Computed values

Fe2Ru9Zn (P4/mmm, No. 123) was studied in DFT-PBEsol, where its average DOS within approximately ±0.4 eV of the Fermi level equals 1.175 states/eV per atom, its spin polarization near the Fermi level equals -3.50 % and its largest atomic spin magnetic moment equals 0.751 μB.